Calculated properties

SnZr2Se3S3 (P1, #1) / TASK / CBM effective mass: 0.48 mₑ
TiW4 (P-1, #2) / HSE12s+SOC / V/N: 16 Å³/atom
Cu3Y2AlO6 (C2/m, #12) / MACE-MPA-0 (machine-learned potential) / ΔH_f: -2.3 eV atom⁻¹
La2ScAg (P4mm, #99) / PBEsol / compression modulus: 37 GPa